Simulation summary

Task: estimate the r2SCAN+rVV10 result for Cu<sub>3</sub>Mg<sub>2</sub>SbO<sub>6</sub> [R-3c, rhombohedral].
Answer: shear modulus 55 GPa and Young's modulus 144 GPa

Q: What does r2SCAN's bands fitted to HSE06's (with spin-orbit coupling) give for BiCuS<sub>2</sub> [Pnma, orthorhombic]?
A: The band gap of the bands used, in HSE06 with spin-orbit coupling is 1.22 eV.